First-principles data

We ran r2SCAN+rVV10 on the (211) surface of InS (space group Fm-3m) and found that its work function is 4.3 eV.
When the (01-18) surface of ZrTa2C2 (space group R-3m) is calculated with DFT (r2SCAN), the work function is 3.5 eV.
When a (110)-oriented surface of Ga3Ti2Hf2Lu2N3 (space group No. 36) is calculated with DFT (r2SCAN), the work function is 3.3 eV.
When the (310) surface of Hf3ZnN (space group Pm-3m) is calculated with DFT (r2SCAN), the work function is 3.7 eV.